Simulation summary

Al4S3Se3 [P2/m], -0.75% uniaxial strain along [100] | PBE+D3(BJ) | atomic volume: 19.7 A^3/atom